Simulation summary

formula & case & theory & remark & ΔH_298 with respect to the isolated reactants [kJ mol⁻¹] \\
\hline
an intermediate of the gas-phase ligand exchange WHF5 + BH3 → WH2F4 + BH2F & singlet, with both the old and the new bonds & ωB97M-V//ωB97X-D3(BJ) & not checked against measurements & -101.9 \\
reactant complex of the gas-phase ligand exchange Cu(hfac)(cod) + BH3 → CuH(cod) + BH2OC(CF3)(CHC(CF3)(O)) & singlet; cod: 1,5-cyclooctadiene, hfac: hexafluoroacetylacetonate & PBE0-D3(BJ)//ωB97X-D3(BJ) & not checked against measurements & -62.3 \\
intermediate in the gas-phase ligand-exchange reaction IrCl(CO)$_3$ + Si$_2$H$_6$ → IrH(CO)$_3$ + SiH$_3$SiH$_2$Cl & singlet, whose only reacting bonds are the old Ir-Cl and the new Ir-H & PBE0-D3(BJ)//ωB97X-D3(BJ) & not checked against measurements & -61.7 \\
intermediate in the gas-phase ligand-exchange reaction MoH(O)$_2$Cl + BH$_3$ → MoH$_2$(O)$_2$ + BH$_2$Cl & singlet, whose only reacting bonds are the old Mo-Cl and the new Mo-H, off the path & r2SCAN-D4//ωB97X-D3(BJ) & not checked against measurements & -144.6 \\
product complex in the Zn(CH$_2$)(CH$_3$) + NH$_3$ abstraction channel of the gas-phase Zn(CH$_3$)$_2$ + NH$_2$ reaction & doublet & PW6B95-D3(BJ)//ωB97X-D3(BJ) & not checked against measurements & -55.6 \\
the reactant complex of the gas-phase oxidative addition Pt(CH3)2 + HBr → PtH(CH3)2Br & singlet & r2SCAN-D4//ωB97X-D3(BJ) & not checked against measurements & -39.4 \\
the reactant complex of the gas-phase insertion WBr5 + SiCl2 → W(SiBrCl2)Br4 & doublet & PW6B95-D3(BJ)//ωB97X-D3(BJ) & not checked against measurements; strong spin-orbit coupling is left out & -63.3 \\
the reactant complex of the gas-phase oxidative addition Ru(Me-amd)2(CO) + Si2H6 → Ru(Me-amd)2(SiH3)2(CO) & singlet; Me-amd: N,N'-dimethylacetamidinate & r2SCAN-D4//ωB97X-D3(BJ) & not checked against measurements & -111.4 \\
reactant-side complex (gas-phase protolysis, Ti(CH$_3$)Cl$_3$ + H$_2$O$_2$ → Ti(OOH)Cl$_3$ + CH$_4$) & singlet & PW6B95-D3(BJ)//ωB97X-D3(BJ) & not checked against measurements & -36.6 \\
intermediate in the gas-phase ligand-exchange reaction Zr(CH$_3$)F$_3$ + Al(CH$_3$)$_3$ → Zr(CH$_3$)$_2$F$_2$ + Al(CH$_3$)$_2$F & singlet, with both the old and the new bonds, off the path & ωB97M-V//ωB97X-D3(BJ) & not checked against measurements & -81.2 \\
the product complex of the gas-phase protolysis PtH3F3 + H2 → PtH4F2 + HF & triplet & ωB97M-V//ωB97X-D3(BJ) & not checked against measurements; a species has a lower, rearranged form; strong spin-orbit coupling is left out & -142.3 \\
Ti(CH$_3$)Cl$_3$···SiH$_3$ pre-reaction complex for gas-phase abstraction leading to Ti(CH$_3$)Cl$_2$ + SiH$_3$Cl & doublet & PW6B95-D3(BJ)//ωB97X-D3(BJ) & not checked against measurements & -22.5 \\
reactant complex of the gas-phase reaction Rh(Me-amd)(CO) + HBr → RhH(Me-amd)Br(CO) (oxidative addition) & singlet; Me-amd: N,N'-dimethylacetamidinate & ωB97M-V//ωB97X-D3(BJ) & not checked against measurements & -72.0 \\
reactant complex of the gas-phase protolysis Ir(Me-amd)(CO)2 + HI → IrI(CO)2 + HMe-amd & singlet; HMe-amd: N,N'-dimethylacetamidine, Me-amd: N,N'-dimethylacetamidinate & r2SCAN-D4//ωB97X-D3(BJ) & not checked against measurements & -61.3 \\
reactant-side complex (gas-phase protolysis, HfI$_4$ + CH$_3$CH$_2$OH → Hf(CH$_3$CH$_2$O)I$_3$ + HI) & singlet & ωB97M-V//ωB97X-D3(BJ) & not checked against measurements & -84.3 \\
the reactant complex of the gas-phase abstraction Al(CH3CH(CH3)O)(CH3)2 + CF3 → Al(CH3CH(CH3)O)(CH2)(CH3) + CHF3 & doublet & PW6B95-D3(BJ)//ωB97X-D3(BJ) & not checked against measurements & -16.4 \\
the product complex of the gas-phase protolysis Pt(CH3O)2F4 + CH3OH → Pt(CH3O)3F3 + HF & triplet & PBE0-D3(BJ)//ωB97X-D3(BJ) & not checked against measurements; strong spin-orbit coupling is left out & -67.0 \\
reactant complex of the gas-phase abstraction Ru(Me-amd)2(CO)2 + CH3 → Ru(CH3NC(CH3)NCH2)(Me-amd)(CO)2 + CH4 & doublet; Me-amd: N,N'-dimethylacetamidinate & ωB97M-V//ωB97X-D3(BJ) & not checked against measurements & -5.2 \\
reactant complex of the gas-phase protolysis Cu(hfac)(cod) + HCl → Cu(cod)Cl + Hhfac & singlet; Hhfac: hexafluoroacetylacetone (enol), cod: 1,5-cyclooctadiene, hfac: hexafluoroacetylacetonate & ωB97M-V//ωB97X-D3(BJ) & not checked against measurements & -29.2 \\
the product complex of the gas-phase ligand exchange AlF3 + SiCl(CH3)3 → AlClF2 + SiF(CH3)3 & singlet & PW6B95-D3(BJ)//ωB97X-D3(BJ) & not checked against measurements & -122.5 \\
reactant complex (RC) of the protolysis RuF5(g) + HCl(g) → RuClF4(g) + HF(g) & spin multiplicity 4 & ωB97M-V//ωB97X-D3(BJ) & not checked against measurements & -72.7 \\
Al(CH$_3$)Cl$_2$···Ti(CH$_3$)Cl$_3$ product complex formed by gas-phase ligand exchange between Al(CH$_3$)$_2$Cl and TiCl$_4$ & singlet & r2SCAN-D4//ωB97X-D3(BJ) & not checked against measurements & -56.8 \\
reactant complex of the gas-phase protolysis Nb((CH3)3CN)(N(CH3)2)3 + H2O2 → Nb((CH3)3CN)(N(CH3)2)2(OOH) + HN(CH3)2 & singlet & PBE0-D3(BJ)//ωB97X-D3(BJ) & not checked against measurements & -35.8 \\
intermediate of the gas-phase ligand exchange Sc(Me-amd)3 + AlH3 → ScH(Me-amd)2 + AlH2(Me-amd) & singlet, with both the old and the new bonds; Me-amd: N,N'-dimethylacetamidinate & PBE0-D3(BJ)//ωB97X-D3(BJ) & not checked against measurements & -166.1 \\
product complex of the gas-phase ligand exchange MoH2Cp2 + SiCl4 → MoHCp2Cl + SiHCl3 & singlet & ωB97M-V//ωB97X-D3(BJ) & not checked against measurements & 4.3 \\
reactant complex (RC) of the oxidative addition RuCl2(CO)2(g) + SiH2Cl2(g) → Ru(SiH2Cl)Cl3(CO)2(g) & singlet spin state & PBE0-D3(BJ)//ωB97X-D3(BJ) & not checked against measurements & -57.9 \\
the reactant complex of the gas-phase ligand exchange SiHCl(CH3)2 + BH3 → SiH2ClCH3 + BH2CH3 & singlet & PBE0-D3(BJ)//ωB97X-D3(BJ) & not checked against measurements & -81.1 \\
initial complex of Al(CH$_3$)$_2$Cl with SiH$_2$I$_2$ on the gas-phase ligand-exchange pathway to Al(CH$_3$)ClI + SiH$_2$ICH$_3$ & singlet & PBE0-D3(BJ)//ωB97X-D3(BJ) & not checked against measurements & -35.6 \\
an intermediate of the gas-phase ligand exchange Ni(acac)2 + SiCl4 → Ni(acac)Cl + SiCl3OC(CH3)(CHC(CH3)(O)) & triplet, with both the old and the new bonds; acac: acetylacetonate & ωB97M-V//ωB97X-D3(BJ) & not checked against measurements; a ground state's spin is unsure & -35.9 \\
the reactant complex of the gas-phase protolysis AlCl3 + HBr → AlBrCl2 + HCl & singlet & ωB97M-V//ωB97X-D3(BJ) & not checked against measurements & -34.1 \\
reactant-side complex (gas-phase protolysis, ScCl$_3$ + PH$_3$ → Sc(PH$_2$)Cl$_2$ + HCl) & singlet & ωB97M-V//ωB97X-D3(BJ) & not checked against measurements & -85.3 \\
reactant complex of the gas-phase ligand exchange Mo((CH3)3CN)2(N(CH3)2)2 + SiH2Cl2 → MoH((CH3)3CN)2(N(CH3)2) + SiHCl2N(CH3)2 & singlet & r2SCAN-D4//ωB97X-D3(BJ) & not checked against measurements & -26.6 \\